Ag8Cu in R-3 by HSE → calculated band gap 0.00 eV
Sb6S2Se2Te5 in C2/m, 2D form, 2 layers by HSE06+D3(BJ) → calculated band gap 0.84 eV
SrGaAlSe4 in P4/nbm, (101) surface, 12.0 Å film by r2SCAN+rVV10 → calculated band gap 2.31 eV
Cr4Al, (110) film, about 9 Å thick ({310} on the underlying cubic axes), with V for the outermost Cr by GGA-PBEsol → calculated band gap 0.00 eV
YSc3AlN5 in Imm2 by HSE → calculated band gap 1.29 eV
AuCu4 in Immm, (0 1 0) surface plane, 7.1 Å film by BEEF-vdW → calculated band gap 0.00 eV
AlBP2 in Pmn21, (1 0 0) surface plane, 12.1 Å film by HSE → calculated band gap 2.00 eV
Y4Ga2O in I4/mmm by r²SCAN → calculated band gap 0.00 eV
SrTeO4 in P2/c, (010) surface, 12.1 Å film by HSE → calculated band gap 3.88 eV
Ti2VMo2, (0001) film, about 14 Å thick (on the ordered crystal's own axes) by WC → calculated band gap 0.00 eV
β-lead(IV) oxide in P42/mnm, (1 1 0) surface plane, 7.1 Å film by HSEsol → calculated band gap 1.32 eV [experiment: bulk PbO2 (β, P42/mnm): optical gap = 1.7 eV]
AgCu6 in Immm, (1 1 0) surface plane, 10.5 Å film by SG4 → calculated band gap 0.00 eV